Simulation summary

## barium copper oxide (Ba2CuO3) (space group Immm, #71)
r²SCAN+rVV10 results
density: 6.37 g/cm^3
energy above the convex hull of competing phases: -36 meV atom⁻¹
atomisation energy per atom: 5.11 eV/atom

## Cs12Ag2S5 (space group C2/m)
DFT (PBE) results
density: 3.17 g/cm^3
atomisation energy per atom: 2.29 eV/atom

## α-chromium(IV) fluoride (space group P42/mnm, #136)
r2SCAN meta-GGA results
density: 3.33 g/cm^3
atomisation energy per atom: 4.10 eV/atom
measured: CrF4 (amorphous): density 2.89 g/cm³

## barium metatantalate (space group P63/mcm, #193)
r2SCAN meta-GGA results
density: 7.03 g/cm^3
energy above the convex hull of competing phases: 15 meV atom⁻¹
atomisation energy per atom: 7.16 eV/atom
measured: BaTa2O6 (hexagonal, P6/mmm): density 7.65 g/cm³ (experimental density)

## silver strontium scandium telluride (AgSrScTe3) (space group Cmcm, #63)
r²SCAN+rVV10 results
density: 5.99 g/cm^3
atomisation energy per atom: 4.09 eV/atom

## cesium silver rhodium chloride (Cs2AgRhCl6) (space group Fm-3m, #225)
r2SCAN meta-GGA results
density: 4.33 g/cm^3
energy above the convex hull of competing phases: -2 meV atom⁻¹
atomisation energy per atom: 3.19 eV/atom

## silver tantalum oxide (Ag2Ta4O11) (space group R32, #155)
r2SCAN meta-GGA results
density: 8.89 g/cm^3
atomisation energy per atom: 6.61 eV/atom

## LuMnNi3Rh (space group R3m)
r2SCAN meta-GGA results
density: 10.04 g/cm^3
energy above the convex hull of competing phases: 72 meV atom⁻¹
atomisation energy per atom: 4.90 eV/atom
density of states at the Fermi energy: 0.61 per eV per atom

## lead aluminum fluoride (PbAlF7) (space group Cmme, #67)
r²SCAN+rVV10 results
density: 5.86 g/cm^3
energy above the convex hull of competing phases: 47 meV atom⁻¹
atomisation energy per atom: 4.31 eV/atom

## gallium aluminum telluride (GaAlTe2) (space group Pna21, #33)
r²SCAN+D4 results
density: 4.72 g/cm^3
energy above the convex hull of competing phases: 147 meV atom⁻¹

## GeAs2Te4 (space group R3m, #160)
r²SCAN+rVV10 results
density: 6.26 g/cm^3
energy above the convex hull of competing phases: 14 meV atom⁻¹
atomisation energy per atom: 2.90 eV/atom
density of states at the Fermi energy: 0.02 per eV per atom
measured: GeAs2Te4 (trigonal, R-3m): density 6.26 g/cm³ (X-ray density)

## Ca2Ge2Bi (space group P4/mbm, #127)
r2SCAN meta-GGA results
density: 5.60 g/cm^3
energy above the convex hull of competing phases: 61 meV atom⁻¹
atomisation energy per atom: 3.49 eV/atom
density of states at the Fermi energy: 0.20 per eV per atom

## W7Co4B7Te2 (space group Cm)
r²SCAN+rVV10 results
density: 12.42 g/cm^3
energy above the convex hull of competing phases: 216 meV atom⁻¹
atomisation energy per atom: 6.58 eV/atom
density of states at the Fermi energy: 0.37 per eV per atom

## barium yttrium scandium oxide (BaYSc2O5) (space group P4/mmm, #123)
DFT (PBE) results
density: 5.12 g/cm^3
energy above the convex hull of competing phases: 75 meV atom⁻¹
atomisation energy per atom: 6.51 eV/atom
density of states at the Fermi energy: 0.17 per eV per atom

## hexagonal Fe7C3
r2SCAN meta-GGA results
density: 7.77 g/cm^3
energy above the convex hull of competing phases: 200 meV atom⁻¹
atomisation energy per atom: 5.35 eV/atom
density of states at the Fermi energy: 0.46 per eV per atom
measured: density 7.61 g/cm³ (hexagonal, 300 K)

## HgCdO2 (space group C2/m)
r2SCAN meta-GGA results
density: 8.89 g/cm^3
energy above the convex hull of competing phases: -17 meV atom⁻¹
atomisation energy per atom: 2.66 eV/atom

## calcium platinum boride (CaPt6B4) (space group P-3m1, #164), spin polarisation off
r2SCAN meta-GGA results
density: 12.23 g/cm^3
atomisation energy per atom: 5.99 eV/atom
density of states at the Fermi energy: 0.28 per eV per atom

## CaBiO2I (space group P21/m, #11)
r²SCAN+rVV10 results
density: 5.98 g/cm^3
energy above the convex hull of competing phases: 19 meV atom⁻¹
atomisation energy per atom: 4.41 eV/atom

## Rb2CuTaSe4 (space group Fddd)
r2SCAN meta-GGA results
density: 4.82 g/cm^3
energy above the convex hull of competing phases: 8 meV atom⁻¹
atomisation energy per atom: 4.06 eV/atom

## MnSnO3(OH) (space group Pc)
r²SCAN+rVV10 results
density: 5.74 g/cm^3
atomisation energy per atom: 4.73 eV/atom

## CsAu3Se2 (space group P-3m1)
r2SCAN meta-GGA results
density: 7.75 g/cm^3
energy above the convex hull of competing phases: -31 meV atom⁻¹
atomisation energy per atom: 3.20 eV/atom

## Th2TeI2 (space group R-3m)
optB86b-vdW results
density: 8.39 g/cm^3
energy above the convex hull of competing phases: 51 meV atom⁻¹
density of states at the Fermi energy: 0.71 per eV per atom

## PrCoSi3 (space group I4mm)
DFT (PBE) results
density: 5.67 g/cm^3
energy above the convex hull of competing phases: -26 meV atom⁻¹
density of states at the Fermi energy: 0.39 per eV per atom

## KB2C (space group I4/mmm, #139)
r2SCAN meta-GGA results
density: 2.17 g/cm^3
atomisation energy per atom: 5.15 eV/atom